First-principles data

VSiP [P4/nmm] was studied in GGA-PBEsol, where its formation energy equals -0.62 eV/atom.